DFT results

We ran MGGAC on tetragonal Pd1 Pt1 Sb2 Yb2 (P-4m2) (1 + 1 superlattice) and found that its density of states within about 0.4 eV of the Fermi level is 0.663 states/eV per atom.